Simulation summary

We ran rev-vdW-DF2 on tricarbonyl(2,3-dimethylbutadiene)ruthenium adsorbed on bare Ru(0001) (molecular adsorption, coverage 0.99 nm⁻²) (remark: at best metastable, as a reacted form is lower in r2SCAN+rVV10) and found that its shortest bond length between adsorbate Ru and surface Ru is 2.77 angstrom.